Q: What does r²SCAN+U+rVV10 give for Br6 Cu1 Mn2 (Ibam, #72)?
A: The energy above the convex hull is 106 meV per atom and the density ρ is 4.05 g/cm3.